{"compound": "AuCa3", "space_group": "Pnma", "system": "r2SCAN-optimized geometry with lattice parameters c < a < b", "method": "PBEsol + Boltzmann transport with a constant mean free path", "remark": "not checked against measurements", "orbital contribution to the transverse MR ratio (3-axis avg., B·λ = 100 T·nm) [%]": 5.7, "orbital contribution to the transverse MR ratio (3-axis avg., B·λ = 1000 T·nm) [%]": 120, "longitudinal orbital MR ratio [ρ(B) − ρ(0)]/ρ(0) at Bℓ = 100 T nm, three-axis mean [%]": 3.1, "longitudinal orbital MR ratio [ρ(B) − ρ(0)]/ρ(0) at Bℓ = 1000 T nm, three-axis mean [%]": 38}
{"compound": "N on O's site in amorphous InGaZnO4", "system": "at an O site originally bonded to Ga at 1.81 Å, Zn at 2.00 Å, In at 2.10 Å", "method": "DD-PBE0", "remark": "a learned potential made the glass; not checked against measurements, and a related check on crystals missed; one site in one model", "V_O filling energy per ½N2 (charge 0 vacant, -1 occupied, εF at the CBM, negative if energy is released) [eV]": 0.32, "V_O filling energy per ½N2 (charge +2 vacant, -1 occupied, εF at the CBM, negative if energy is released) [eV]": -0.46}
{"compound": "AlRh", "space_group": "Pm-3m", "system": "freestanding 4 nm thick membrane with (110) surface orientation, made, 19-atomic-layer-thick film", "method": "PBEsol on rescaled r²SCAN geometries", "remark": "not checked against measurements", "energy per atom relative to the bulk crystal at 0 K [eV atom⁻¹]": 0.083, "surface excess energy based on nominal area at 0 K [J m-2]": 2.01}
{"compound": "amorphous phase of In-Ga-Zn-O with 1:3:2 cation stoichiometry", "system": "In atom (bonded to 6 O; 2.85 Å from the defect) at interstitial H (charge -1; as a hydroxyl; nearest metals Zn at 2.5 Å, In at 2.7 Å, Ga at 2.8 Å, In at 2.8 Å and In at 3.0 Å)", "method": "HSE06 on r²SCAN geometries", "remark": "such values missed their lab check, which had only other elements; a learned potential made the glass; metals trap two of the electrons, and in HSE06 such forms are almost never as stable as charge +1; includes a lasting rearrangement of the glass", "indium-115 quadrupolar coupling C_Q [MHz]": 121}